Computed values

| Formula | Space group | System | Functional | Result |
|---|---|---|---|---|
| Rb$_8$AuI$_4$Br$_3$ | R$\bar{3}$m, No. 166 | - | r2SCAN+rVV10 | electrons per atom (filled shells, Br 4p) 5.8; band centre from the valence band top (filled shells, Br 4p) -1.33 eV |
| Zr$_2$NbAl | P4/mmm, No. 123 | - | r²SCAN | colour CIELAB (L*) 77; colour CIELAB (a*) 1; colour CIELAB (b*) -6; colour CIELAB (C*) 6 |
| Co$_2$PdPtSi$_2$ | P4mm, No. 99 | - | HSE | theoretical band gap 0.00 eV |
| La$_4$SnSbN | Cmcm, No. 63 | Mössbauer signal from 119Sn nuclei | r2SCAN+rVV10 | isomer shift against CaSnO3 or SnO2 (Sn) 1.84 mm/s; quadrupole splitting (Sn) 0.29 mm/s; field gradient Vzz (Sn) -3.04 ×10²¹ V/m²; field gradient's asymmetry (Sn) 0.94 |
| K2AlF5 | P4/mmm | - | HSE | theoretical least direct gap 8.70 eV; theoretical band gap with spin-orbit coupling 8.66 eV |
| ordered Rb$_2$Ge$_{0.5}$Si$_{0.5}$Se$_3$ | Cm, No. 8 | - | r2SCAN+rVV10 | electrons per atom (filled shells, Rb 4p) 6.0; band centre from the valence band top (filled shells, Rb 4p) -10.31 eV; electrons per atom (filled shells, Ge 4s) 1.3; band centre from the valence band top (filled shells, Ge 4s) -9.26 eV; electrons per atom (filled shells, Ge 4p) 2.3; electrons per atom (filled shells, Si 3p) 2.3 |
| Y$_2$N | R$\bar{3}$m, No. 166 | - | r2SCAN+rVV10 | mean Bader charge (N) -2.10 e |
| C$_{22}$H$_{26}$CdCl$_2$N$_6$O$_{12}$ | P$\bar{1}$, No. 2 | - | r2SCAN+rVV10 | nearest neighbours (H–O) 0.97 Å; nearest neighbours (H–C) 1.08 Å; nearest neighbours (N–C) 1.33 Å; nearest neighbours (C–C) 1.35 Å; nearest neighbours (O–Cl) 1.45 Å; nearest neighbours (N–Cd) 2.30 Å |